Computed values

Calculations on a complex of gallium-site magnesium and gallium-site lithium (Mg_Ga–Li_Ga) in wurtzite gallium(III) nitride (charge -1, C1 but nearly Cs symmetry, local vibrational mode: the 5th highest of 5, in a phonon gap) with DFT-r2SCAN yield a KE(defect Li)/KE(mode) of 0.46, a squared amplitude of the normalized mass-weighted eigenvector on a Mg atom close to the defect of 0.10, a fractional contribution to the kinetic energy of the mode from one nitrogen atom located 2.01 Å from the defect lithium of 0.09 and a polar angle θ of the displacement relative to c (defect Li) of 67 degrees.